First-principles data

Calculations on an unsupported 8-cation-layer HfO$_{2}$ (011) slab cleaved from the centrosymmetric orthorhombic Pbcn phase (indexed on a 4.9 × 5.7 × 5.2 Å cell, with 2 H2O taken up on each face per 38 Å² cell) with r²SCAN+rVV10 (remark: not checked against measurements; sensitive to the arrangement of H) yield an average metal–oxygen bond distance for O bonded to 2 cations on the side with the higher vacuum level of 1.99 Å, a mean Bader charge q$_{B}$ of oxygen with 2 cation neighbours at the face where the vacuum level is higher of -1.28 e, an average metal–oxygen bond distance for O bonded to 3 cations on the side with the higher vacuum level of 2.10 Å, a mean Bader charge q$_{B}$ of oxygen with 3 cation neighbours at the face where the vacuum level is higher of -1.33 e, an average bond length d of OH with 1 cation neighbor on the higher-vacuum-level side of 1.98 Å and a mean net charge per OH from Bader analysis (bound to 1 cation, higher-vacuum-level face) of -0.66 e.